Calculated properties

- RhCo2Pt (P4/mmm), neutral interstitial H atom, cell size N_atoms = 32: r2SCAN+rVV10 density of states within about 0.4 eV of the Fermi energy 0.806 states/eV per atom, spin polarisation in the vicinity of the Fermi level -54.18 %, total spin moment ms of the cell 43.59 μ_B, largest on-site spin moment 2.197 μ_B
- Ca2Pd3AgAs4 (P-4m2): PBEsol density of states within about 0.4 eV of the Fermi energy 0.354 states/eV per atom
- Mg3Y3Au2Al (P31m): HSE06 density of states within about 0.4 eV of the Fermi energy 0.470 states/eV per atom
- MgLa2Rh3Ge4 (P-4m2), neutral Rh on the Ge site (site 1 of 3), cell size N_atoms = 30: HSE06 density of states within about 0.4 eV of the Fermi energy 0.490 states/eV per atom
- L12 FePd3: HSE06 density of states within about 0.4 eV of the Fermi energy 0.388 states/eV per atom, spin polarisation in the vicinity of the Fermi level -29.00 %, largest on-site spin moment 3.821 μ_B [experiment: ordered moment 2.86 μB (for Fe, ordered alloy, neutron diffraction)]
- orthorhombic Cu2GeSe3, substitutional P impurity at the Cu site, 1 out of 10: r2SCAN density of states within about 0.4 eV of the Fermi energy 0.143 states/eV per atom
- LiIrPb2O6 (R3), substitutional In impurity at the Pb site (site 2 of 2), 1 out of 8: vdW-DF-C09 density of states within about 0.4 eV of the Fermi energy 0.382 states/eV per atom
- Ir2NiCu2Al3 (Cmm2): GAM density of states within about 0.4 eV of the Fermi energy 0.547 states/eV per atom